Calculated properties

Crystal; Symmetry; Case; Functional; Remark; Result
InGa3AsSb3; R3m, rhombohedral; -1.5% equibiaxial strain in (0001); DFT (LDA); -; atomic volume 27.2 Å³/atom
ZrTaSnS6; P3m1, trigonal; -; rVV10; -; bulk modulus 41 GPa
NaBiHf2O6; R3, rhombohedral; uniaxial strain ∥ [11-20]: +1%; DFT-PBEsol; -; atomic volume 13.4 Å³/atom
TiGe; Pnma; on the lattice of ZrGe; hybrid DFT (HSE06); without LO-TO splitting; top zone-centre optical mode 225 1/cm
K2CaH3F; Immm, orthorhombic; -; mBJ; -; harmonic mean of the directional hole effective masses 3.640 mₑ
SrCaZrPbO6; R3, rhombohedral; -; DFT (r2SCAN); -; total (electronic + ionic) dielectric constant 21.6
Ag5In; P-62m; -; DFT (r2SCAN); -; wavenumber of the lowest-lying optical phonon at the Brillouin zone centre (negative if imaginary) 65.06 1/cm
Ca4PBr5; C2/m, monoclinic; -; optB88-vdW; -; computed lowest direct bandgap 2.032 eV
PdInSn; P63mc; -; AM05; -; ΔEf -0.31 eV atom⁻¹
SnNiSb; F-43m, cubic; -; MACE-MPA-0 (machine-learned potential); -; ΔEf -0.10 eV atom⁻¹
AuInPd2; Pmm2, orthorhombic; -; PET-OMAD-S (machine-learned potential); -; wavenumber of the lowest-lying optical phonon at the Brillouin zone centre (negative if imaginary) 72.08 1/cm
Sr2Ag; Pnnm; at 2 GPa; DFT-PBEsol; -; DOS within ~0.2 eV of EF 0.704 states/eV per atom
MnAu4; C2/m, monoclinic; -; DFT (r2SCAN); not the ground state; atomic volume 17.1 Å³/atom
Y2HfN2; C2/m, monoclinic; -; BEEF-vdW; -; DOS within ~0.4 eV of EF 0.619 states/eV per atom
MoInOCl4; C2; -; hybrid DFT (HSE06); doubtful; me* 3.11 mₑ
Y4CS3; I4/mmm, tetragonal; -; r2SCAN+SOC; -; DOS within ~0.2 eV of EF 0.294 states/eV per atom